DFT results

r2SCAN run on YAuGa6 (space group P4/mmm) finished: highest Γ-point phonon frequency without LO–TO splitting = 265 cm-1, lowest optical phonon frequency = 13 cm-1, ν(Y) for oscillation in unison with its own images = 59 cm-1